Calculated properties

Within rev-vdW-DF2//r²SCAN+rVV10, the reaction N-H* + AlMe2(OiPr) → N-AlMe(OiPr)* + CH4 (first ligand exchange) on Si(100)-2×1 saturated with coadsorbed NH2 and H (one pair per dimer, all NH2 on one side of the row) (1.18 nm² cell) (remark: not checked against measurements) is found to have an adsorption energy E_ads of the reactant (negative = exothermic) of -1.49 eV, a reaction energy from separated reactants to separated products of -1.35 eV, a final-state energy with the by-product desorbed, referenced to the isolated reactants (best site found) of -2.13 eV, a pre-desorption reaction energy E_rxn (vs. separated reactants) of -1.54 eV and an energy of desorption of the volatile reaction product of 0.19 eV.

the splitting of the silicon–bromine bond of SiH2(SiH3)–Br (a cluster mimicking silicon etched with a halogen) by OH⁻ in water (3 further explicit waters, etchant at 1 mol/L, direct path with no adduct) was studied in ωB97M-V/SMD//B3LYP-D4 (remark: this method missed its lab check; rough, as its top isn't a saddle), where its gas-phase electronic contribution to the activation free energy at 25 °C equals -51.4 kJ/mol, its continuum solvation contribution to ΔG‡ at 25 °C equals 29.3 kJ/mol, its ΔZPE term of the free-energy barrier ΔG‡ at 25 °C equals 5.3 kJ/mol, its thermal enthalpy part of the Gibbs energy barrier at 25 °C equals 1.1 kJ/mol and its entropic component of the activation free energy (−TΔS, 25 °C) equals 46.8 kJ/mol.

CHNH adsorbed on Al-terminated γ-TiAl(110) was studied in rev-vdW-DF2, where its d_min(C–Al), adsorbate C to surface Al equals 2.01 Å, its d_min(C–Ti), adsorbate C to surface Ti equals 2.18 Å, its d_min(H–Ti), adsorbate H to surface Ti equals 1.94 Å, its d_min(N–Al), adsorbate N to surface Al equals 1.92 Å, its d_min(N–Ti), adsorbate N to surface Ti equals 2.27 Å and its internal C-H bond length of the adsorbate equals 1.16 Å.

the surface reaction CH3NCH2* → CH2NCH2* + H* on the Ni-terminated δ-Ni2Si(100) surface (axes b < a < c) was studied in harmonic transition-state theory on optB88-vdW//rev-vdW-DF2 (remark: the same calculation in rev-vdW-DF2 missed its lab check on barriers), where its log10 of the forward rate constant in s⁻¹ at 200 °C equals 4.9, its log10 of the forward rate constant in s⁻¹ at 300 °C equals 6.1, its log10 of the forward rate constant in s⁻¹ at 400 °C equals 6.9, its log10(k_rev/s⁻¹) at 300 °C, per site at unit coverages equals 9.7 and its log10 γ at 300 °C, γ = reaction probability per gas-surface collision equals 0.0.

Within rev-vdW-DF2 with HSE06 band edges, B at an interstitial site in cubic ordered InAs0.25P0.75 (P-43m) (an ordered alloy, with the pure elements as reservoirs) (remark: a lower state may be missing; not checked against measurements) is found to have a formation energy (EF = Eg/2) of 3.11 eV and a defect charge state q (EF at midgap) of 1 e.

gaseous IrO2Br (name: bromodioxoiridium) was studied in ωB97M-V//ωB97X-D3(BJ), where its ground state multiplicity M equals 1.

Within harmonic transition-state theory on rev-vdW-DF2, the Cl-transfer step from adsorbed AlCl3 to the Mo(321) surface, AlCl3* → AlCl2* + Cl* (remark: this method missed its lab check on barriers; it probably has a faster way to split) is found to have a log10 of the forward rate constant in s⁻¹ at 200 °C of 11.2, a log10 of the forward rate constant in s⁻¹ at 300 °C of 11.5, a log10 of the forward rate constant in s⁻¹ at 400 °C of 11.6, a log10(k_rev/s⁻¹) at 300 °C, per site at unit coverages of 4.9 and a log10 γ at 300 °C, γ = reaction probability per gas-surface collision of 0.0.

subsurface O_i in TaSi2(10-12) (Si termination) (the most weakly bound atom of an adsorbed layer of 4.9 O atoms/nm² (5 per cell), with the others left on the surface, most stable site up to 2.15 Å deep) was studied in rev-vdW-DF2 (remark: this method missed its lab check on pure metals), where its ΔE vs. O(ads) equals 1.08 eV.